Calculated properties

At the RPBE//r2SCAN+rVV10 level, the etch step (*O)SiF3 + ClF3(g) → *OClF2 + SiF4(g) (ClF3 breaking the last Si-O back bond; once the site has reacted with 2 HF) on fluorine-covered α-cristobalite SiO$_2$(101) at 4.9 F atoms/nm² (1.63 nm² cell) (remark: not checked against measurements) shows a binding energy of the reactant to the surface (negative if bound) of 0.16 eV and an overall reaction energy at the best site identified (reactants and products both separated) of -0.57 eV.
According to HSE06, a tin-on-hafnium substitution paired with a magnesium-on-hafnium substitution in baddeleyite-type hafnium dioxide (charge -1, spin 1/2, about C1 symmetry, nucleus: O with 1 Hf at 2.17 Å, 1 Mg at 2.17 Å and 1 Sn at 2.21 Å, with the most spin) (remark: this charge is never the stable one) has a p-projected spin magnetization within the atom's PAW sphere of 0.690 electrons.
According to r2SCAN, an O atom (bonded to 1 In and 2 Ga; 3.64 Å from the defect) at interstitial H (charge +1; as a hydroxyl; nearest metals Ga at 2.4 Å, In at 2.6 Å, Ga at 3.1 Å, Ga at 3.2 Å and In at 3.2 Å) in amorphous In-Ga-O with In:Ga = 1:2 (remark: such values missed their lab check; a learned potential made the glass; includes a lasting rearrangement of the glass) has a ¹⁷O quadrupole coupling C_Q (eQV_zz/h) of 4.98 MHz and an EFG asymmetry parameter η of 0.39.
According to harmonic transition-state theory on RPBE//rev-vdW-DF2, the reaction Hf(N(CH3)2)3(Cp)* → Hf(N(CH3)2)2(Cp)* + N(CH3)2* on Hf/N-terminated HfN(100) (remark: only an estimate, as no saddle converged; the reactant is unbound in this method, so this means little) has a decadic logarithm of the forward rate coefficient in s⁻¹ at 200 °C of 12.1, a decadic logarithm of the forward rate coefficient in s⁻¹ at 300 °C of 12.1 and a decadic logarithm of the forward rate coefficient in s⁻¹ at 400 °C of 12.1.
According to rev-vdW-DF2, the band of the Si-N stretch of N bonded to two C and Si (mixed with the symmetric N-C stretch of CH3 bonded to N; one mode per cell) at the reacting site after the step SiMe3(NMe2) → SiMe3* + NMe2* on clean β-Si$_3$N$_4$(0001) slab (1.5 nm² cell) (remark: not checked against measurements; the product may have lower forms) has a surface-normal component of the infrared intensity per cell of 3.2 km/mol.
According to optB88-vdW//rev-vdW-DF2, the reaction IrCp(CO)2(g) + 29/2 O3(g) → Ir(s) + 7 CO2(g) + 29/2 O2(g) + 5/2 H2O(g) (remark: this method missed its lab check, putting depositions too far uphill) has an electronic reaction energy ΔE$_r$ of -51.38 eV, a reaction free energy at 200 °C with each gas at 1 bar of -56.71 eV, a reaction free energy at 300 °C with each gas at 1 bar of -57.89 eV and a reaction free energy at 400 °C with each gas at 1 bar of -59.04 eV.
At the r2SCAN level, the 12 non-hydroxyl O atoms (those within 4 Å of the defect) at interstitial H (charge -1; as a hydroxyl; nearest metals Ga at 2.4 Å, Ga at 2.6 Å, Ga at 2.7 Å, Zn at 3.0 Å and Ga at 3.2 Å) in amorphous Ga-Zn-O with Ga:Zn = 5:1 (remark: not checked against measurements; a learned potential made the glass; metals trap two of the electrons; without the cell's charged background, about 0.2 eV higher per unit of positive charge) shows a mean initial-state ΔE$_B$(O 1s) relative to the same atoms with no defect of -0.13 eV.
At the HSE06 level, H interstitial near the interface of SiO$_2$ on the (0001) and (000-1) faces of 4H-SiC, model 3 (2.4 Å into the amorphous SiO2 from interface 2, the C face, (000-1), of 4H-SiC against SiO2, bonded to 1 O at charge +1, bonded to 1 O at charge -1) (remark: one site in one model; its rebonding leaves an atom further out short of a bond; involves a charge that breaks a bond of the interface's own; the H stays a proton, with its electrons on the stack's own atoms) shows a net spin magnetic moment in charge state 0 of 1 Bohr magnetons, a nearest-neighbor distance of the H atom, to O, charge state 0 of 0.962 Å, an atomic charge of H in the intrinsic atomic orbital basis, charge state 0 of 0.40 e and a largest Hirshfeld atomic magnetic moment, on C, in charge state 0 of 0.60 Bohr magnetons.
According to RPBE on rescaled r2SCAN geometries, a free-standing 2.4 nm thick (111) film of Al2Sc (Fd-3m) (21 atomic layers, both faces Al-terminated and cut 1.64 Å above the next Sc layer) (remark: not checked against measurements) has a per-atom excess energy E$_{exc}$ vs. bulk (0 K, extra atoms vs. Al metal) of 0.079 eV/atom and an excess energy per unit nominal surface area at 0 K with metallic aluminum as the reference for surplus atoms of 0.83 J m-2.
At the HSE06-D3(BJ)//r2SCAN+rVV10 level, the reaction O-H* + Si3H8 → O-SiH2(SiH3)* + SiH4 (first ligand exchange) on hydroxylated α-Al2O3(0001), with 15.3 bridging OH per nm² (1.37 nm² cell) shows a calculated thin-slab band gap including surface states before the reaction of 5.65 eV, a slab HOMO energy vs. vacuum before reaction of -6.32 eV, an E$_{LUMO}$ − E$_{vac}$ of the slab before reaction of -0.67 eV, a calculated thin-slab band gap including surface states after the reaction and removal of any gaseous product of 5.18 eV, an E$_{HOMO}$ (slab, vs. vacuum, after reaction, any gas product removed) of -6.04 eV and a lowest unoccupied eigenvalue of the final-state slab (E$_{vac}$ = 0, any gas-phase product removed) of -0.86 eV.
At the HISS level, a vanadium-on-boron substitution in BN (boron nitride) (No. 216) (net spin 0 μB at charge +2 and 1 μB at charge +1) (remark: such values missed their lab check) shows a vertical emission energy for recombination of a conduction band electron with the defect in charge state +2 of 5.76 eV and an E$_{opt}$ (vertical), hole photoionization to the valence band from charge +2 of 0.89 eV.
According to r2SCAN + Kubo-Greenwood on PBEsol geometries, random substitution of aluminum by niobium in NiAl (nickel monoaluminide) (No. 221) (6.1 per 100 lattice sites, or 12% of the Al sites, begun with parallel moments, atoms at rest, averaged over directions, two spin channels in parallel) (remark: spin mixing could raise it; some moments ended antiparallel, which may not be the lowest order; this functional tends to overestimate metals' moments) has a ρ$_0$ of 71.5 μΩ cm and a residual resistivity per unit defect concentration of 12 μΩ cm per % of sites.
According to DD-PBE0 on HSE06 geometries, an osmium-on-aluminum substitution in w-aluminium nitride (charge 0, spin 1/2, about Cs symmetry, nucleus: N with 3 Al at 1.85 to 1.88 Å and 1 Os at 2.04 Å, 2.04 Å from the atom with the most spin, mean of 2 alike) has a ¹⁴N Fermi contact hyperfine constant of 4.17 MHz, a ¹⁴N anisotropic hyperfine constant b (A∥ = a + 2b) of 4.30 MHz, a ¹⁴N quadrupole coupling constant e²qQ/h of 1.89 MHz and a Voronoi spin population of the atom of 0.079 electrons.
According to RPBE + harmonic transition-state theory on rescaled r2SCAN geometries and vibrations, F migration by the interstitial mechanism in Hf (P63/mmc) (in the fastest direction, nearly isotropic, under 1 bar each of HF and H2, as if the solution stayed dilute and no compound formed) (remark: not checked against measurements) has a log₁₀[Φ/(atoms m⁻¹ s⁻¹)] at 800 °C of 13.9.
At the PBEsol on r2SCAN geometries level, a nickel interstitial in HfC (hafnium(IV) carbide) (No. 225) (remark: not checked against measurements) shows an E$_{sol}$(Ni) vs. bulk Ni of 4.95 eV.
At the r2SCAN level, bulk GaAs (F-43m) in which Hf substitutes for 6.25% of the Ga (N_Hf = 1.4×10²¹ cm⁻³) (periodic array of neutral dopants, at the undoped r2SCAN lattice, no spin-orbit coupling) (remark: not checked against measurements; one dopant per cell can't show mixed charge states) shows a free carriers per dopant in the host bands of 0.00.
At the harmonic transition-state theory on RPBE//rev-vdW-DF2 level, SiH$_3$N(CH$_3$)$_2$* → SiH$_2$N(CH$_3$)$_2$* + H* over Si-terminated NiSi$_2$(111) in the presence of 1.7 PF$_3$ per nm² (1.15 nm² cell) (remark: the barrier may be too high, as the path starts above the reactants' lowest state; the saddle has no imaginary mode on a rigid slab; any barrier to entering the layer is left out; may be too fast, as any rise to the separated fragments isn't counted) shows a log10(s$_r$) at 300 °C, with s$_r$ the reactive sticking coefficient without blocking by the layer of -10.2.
At the RPBE level, an individual Ta atom on the (100) surface of Nb (remark: the same calculation in r2SCAN+rVV10 missed its lab check on metal adatoms) shows an adsorption energy relative to the free atom (negative = bound) of -6.794 eV.
At the r2SCAN+rVV10 level, the reaction GaMe3 → GaMe2* + Me* (dissociative adsorption) on bare Ta(110) facet (1.23 nm² cell) shows a R(Ga-C) in the transition-state geometry, bond broken of 2.41 Å and a lower bound on ν$_{imag}$ at the transition state of 95 cm-1.
At the HSE06 ΔSCF level, a Ga atom (bonded to 1 O at 1.89 Å and 3 N at 1.95 to 1.96 Å; 2.3 Å from the defect's centre; 0.7 Å into the GaN from the interface at the Ga face (0001) of GaN) at interstitial H (charge +1; 2.2 Å into the GaN from the interface at the Ga face (0001) of GaN) in a stack of Al$_2$O$_3$-on-GaN heterostructure with (0001) substrate orientation (remark: atoms' shifts narrowly missed their lab check; one small model of the interface; the glass has partly ordered) shows an E$_B$(Ga 2p, with defect) − E$_B$(Ga 2p, same atom without defect) of 0.40 eV.
At the r2SCAN level, a Si dangling bond (backed by three Si) with added OH near the interface of SiO2 on Si0.75Ge0.25(001) strained to Si (0.8 Å into the Si0.75Ge0.25 from interface 2) (remark: one site in one model; its depth differs with its charge; this method missed its lab check) shows an O-H bond distance, charge state 0 of 0.964 Å, a harmonic O-H stretching-mode wavenumber (q = 0) of 3776 cm-1, an anharmonic O-H stretch wavenumber, charge state 0 of 3603 cm-1, a harmonic ν(O-D) at q = 0 of 2749 cm-1 and an anharmonic O-D stretch wavenumber at charge state 0 of 2657 cm-1.
According to RPBE//rev-vdW-DF2, bond scission in adsorbed SiClCH3 yielding SiCH3* + Cl* on the Si/Ti-terminated (131) plane of the C54 polymorph of TiSi2 (Miller indices for a < b < c) has a forward activation barrier from the adsorbed reactant of 0.05 eV.
According to RPBE ΔSCF on r2SCAN+rVV10 geometries, a C atom (in C6H18HfN3; bonded to 3 H and N; one of 6 alike) of the adsorbed product of the step Hf(NMe2)4 → Hf(NMe2)3* + NMe2* on 0.5 ML O(3-fold hollow)/W(110)-(2×1) (coverage 0.88 per nm²) (remark: its lab check passed, but had no case like this; the product may have lower forms) has a BE(C 1s) relative to the Fermi edge with single-line experimental calibration of 285.33 eV.
At the r2SCAN level, grain boundary diffusion of Ag along the Σ5 (210)[001] symmetric tilt grain boundary in fcc Rh (remark: this method missed its lab check) shows an activation energy for migration of the Ag–vacancy pair on Rh sites along [001] of 1.67 eV, an activation energy for migration of the Ag–vacancy pair on Rh sites along [1$\bar{2}$0] of 1.86 eV, a diffusion barrier of the Ag interstitial or interstitialcy along [001] of 1.54 eV and a diffusion barrier of the Ag interstitial or interstitialcy along [1$\bar{2}$0] of 2.09 eV.
According to r2SCAN+rVV10, a 6-layer stack of MoS2 in AbA BcB CaC BcB CaC AbA stacking (sites lettered from the bottom, anions in capitals) (remark: not checked against measurements) has a valence band maximum at the Γ point with respect to the top-surface vacuum level of -5.581 eV, a contribution of layer 1 from the bottom to the valence band maximum of 1 %, a contribution of layer 2 from the bottom to the valence band maximum of 11 %, a contribution of layer 3 from the bottom to the valence band maximum of 26 %, a contribution of layer 4 from the bottom to the valence band maximum of 29 % and a contribution of layer 5 from the bottom to the valence band maximum of 24 %.
At the G0W0@ωB97X-D3(BJ)//ωB97X-D3(BJ) level, gaseous SnMe3(dmp) (name: (3-dimethylaminopropyl)trimethyltin) (remark: not checked against measurements) shows a binding energy of occupied level 14, counted from the highest, with levels of like energy grouped of 18.8 eV, a binding energy of occupied level 15, counted from the highest, with levels of like energy grouped of 20.2 eV, a binding energy of occupied level 16, counted from the highest, with levels of like energy grouped of 21.4 eV, a binding energy of occupied level 17, counted from the highest, with levels of like energy grouped of 22.0 eV, a binding energy of occupied level 18, counted from the highest, with levels of like energy grouped of 23.0 eV and a binding energy of occupied level 19, counted from the highest, with levels of like energy grouped of 24.5 eV.
According to HISS, a palladium-on-magnesium substitution in MgO (magnesium monoxide) (No. 225) (net spin 1 μB at charge +1 and 2 μB at charge 0) (remark: this method missed its lab check) has a charge-state transition level (0/+) referenced to the VBM of 2.61 eV and a charge-state transition level (0/+) under the CBM of 5.20 eV.
According to rev-vdW-DF2, the band of the Ge-H stretch of GeH bonded to three Ge (one mode per cell) at the reacting site after the step SiH2Cl2(g) → SiHCl2* + H* (at the two atoms of one dimer (bare Ge and bare Ge)) on clean 2×1-reconstructed Ge(001) surface (2.6 nm² cell) (remark: not checked against measurements; the product may have lower forms) has a surface-normal component of the infrared intensity per cell of 18 km/mol.
At the TASK on r2SCAN+rVV10 geometries level, MoTe$_2$ (2H polytype, P63/mmc) containing 2.6×10²⁰ Ta atoms per cm³ on 2% of its Mo lattice sites (bulk layered crystal, periodic array of neutral dopants, at the undoped r2SCAN+rVV10 lattice, no spin-orbit coupling) (remark: the same calculation in HSE06 missed its lab check) shows a conductivity effective mass along c for the undoped host with rigid bands at the same hole concentration of 1.67 m0 and a m$_{opt}$,⊥c of the pristine host under rigid-band hole doping to the same carrier concentration of 0.932 m0.
According to PBEsol, a single Co adatom on the Ru(0001) surface whose outermost layer is one-quarter Pb (remark: the same calculation in r2SCAN+rVV10 missed its lab check on metal adatoms; a lower site may have been missed; the added element's arrangement is assumed; one such structure, met by chance) has an adsorption energy of the atom from vacuum, after it has incorporated into or reconstructed the surface of -6.484 eV.
According to r2SCAN on r2SCAN+rVV10 geometries, an N atom (bonded to 2 C and Hf; one of 2 alike) of intact adsorbed Hf(NEtMe)4 on uncovered (111) face of aluminum (coverage 0.69 per nm²) has a N Bader charge (ground state) of -1.27 e.
According to r2SCAN+rVV10, H-adsorbed GaAs(110) (θ = 5.9 H/nm², initially adsorbate-free surface) (1.35 nm² cell) (remark: this method missed its lab check on level shifts) has a shift of the vacuum level from the unmodified surface, relative to the potential deep in the slab of -0.16 eV.